Calculations on a C atom (in C8H13Pt; bonded to 3 H and Pt; one of 2 alike) of the adsorbed product of the step Pt(MeCp)Me3 → Pt(MeCp)Me2* + Me* on pristine Cu(111) (coverage 1.14 per nm²) with r²SCAN ΔSCF on r²SCAN+rVV10 geometries (remark: not checked against measurements; the product may have lower forms) yield a C 1s binding energy plus the adsorbate-free surface's work function, minus the 1s binding energy of C bonded to 3 H and Pt in gas-phase Pt(MeCp)Me3 of -0.54 eV, an initial-state part of the C 1s shift (relative to C bonded to 3 H and Pt in gaseous Pt(MeCp)Me3, after adding the adsorbate-free surface's work function) of 1.58 eV and a final-state (screening) part of the C 1s shift (relative to C bonded to 3 H and Pt in gaseous Pt(MeCp)Me3, after adding the adsorbate-free surface's work function) of -2.12 eV. Calculations on a C atom (in C8H13Pt; bonded to 3 C and Pt) of the adsorbed product of the step Pt(MeCp)Me3 → Pt(MeCp)Me2* + Me* on pristine Al(111) (coverage 0.91 per nm²) with r²SCAN ΔSCF on r²SCAN+rVV10 geometries (remark: not checked against measurements; the product may have lower forms; a charge-transfer final state, so the main line may lie higher) yield a core-level C 1s binding-energy shift (relative to C bonded to 3 C and Pt in gaseous Pt(MeCp)Me3, after adding the adsorbate-free surface's work function) of -1.47 eV and a final-state (screening) part of the C 1s shift (relative to C bonded to 3 C and Pt in gaseous Pt(MeCp)Me3, after adding the adsorbate-free surface's work function) of -1.69 eV.